Computed values

Compound	Space group	Theory	Remark	Result	measured
KO5TaV	#15	r2SCAN+U	-	separation of the two highest valence bands in the VBM spin channel 0.00 eV	-
Zr2Fe3Ge	P63/mmc	r2SCAN	-	logarithmic derivative of the magnetic moment with respect to volume 1.71; B 134 GPa	-
Ag3Se3Y	#162	r2SCAN+SOC	-	VB spin splitting 0.00 meV; k-linear spin-splitting coefficient of the valence band 0.00 eV Å; conduction-band spin splitting 0.00 meV; conduction band spin splitting parameter αc 0.00 eV Å	-
TbRh3B	Pm-3m	r2SCAN	metallic, and in good metals electrons carry most of the heat	bulk modulus divided by modulus of rigidity 2.11; speed of sound (longitudinal) 5.41 km/s; transverse acoustic velocity 2.91 km/s; Debye velocity 3.25 km/s; Debye temperature 397 K; κph,min 1.0 W/mK	-
Ge3La10P3	#189	r2SCAN	-	small-sphere absorption in water over the 400–700 nm range 16 μm²/μm³; small-sphere absorption in water over the 700–1350 nm range 5.9 μm²/μm³	-
BiFeIO6	#163	r2SCAN	-	separation of the two highest valence bands in the VBM spin channel 0.67 eV	-
FePt	#8	r2SCAN	-	μ_0M_s 1.46 T; electron spin polarisation at εF -55 %	FePt (L1_0, P4/mmm): saturation magnetisation = 1.433 T
LaSc3Se6	#11	r2SCAN	-	calculated band gap 0.68 eV	-
Ge2PtYb	#71	r2SCAN	-	Ge 4s orbital occupancy per atom 1.3; Ge 4s-band center vs. EF (occupied states) -8.94 eV; Ge 4p orbital occupancy per atom 2.7; Ge 4p-band center vs. EF (occupied states) -3.51 eV	-
InPt3Si4Y2	#115	r2SCAN	-	product of resistivity and electron mean free path along the least favourable axis 46.6 ×10⁻¹⁶ Ω m²	-
CdCo(AsO4)(OH)	Pnma	r2SCAN+U	-	Cd-site Vzz -17.0 ×10²¹ V/m²; cadmium electric field gradient (EFG) asymmetry parameter 0.50; Co-site Vzz 10.6 ×10²¹ V/m²; cobalt electric field gradient (EFG) asymmetry parameter 0.21; Co quadrupolar coupling constant CQ (absolute value) 108 MHz; max. NQR freq. (Co) 23.0 MHz	-
Ta2Te4Ti	#12	r2SCAN	-	elastic constant C44 54.6 GPa; elastic constant C55 36.6 GPa; elastic constant C66 37.7 GPa; elastic constant C15 -10.5 GPa; elastic constant C25 12.7 GPa; elastic constant C35 4.0 GPa	-